When Ga on the Al site complexed with Y on the Al site in wurtzite aluminum nitride (charge 0, atom: Y with 5 N at 2.16 to 2.92 Å, part of the defect) is calculated with HSE06 ΔSCF on r²SCAN geometries (remark: such values missed their lab check, which had only other elements), the Y 3d BE shift referenced to the yttrium-on-aluminum defect with charge 0 is -0.04 eV.
We ran HSE06 ΔSCF on r²SCAN geometries on Y on the La site complexed with a H interstitial in hexagonal lanthanum oxide [P-3m1] (charge -1, atom: Y with 7 O at 2.20 to 2.85 Å, part of the defect) (remark: such values missed their lab check, which had only other elements) and found that its Y 3d BE shift referenced to the yttrium-on-lanthanum defect with charge 0 is -0.22 eV.